Computed values

At the MACE-MPA-0 (machine-learned potential) level, ordered Mg0.5Zn0.5O [P3m1] (uniaxial strain ∥ [0001]: +3%) shows an energy relative to the unstrained cell of 4.374 meV/atom and a uniaxial stress, positive in tension of 3.962 GPa.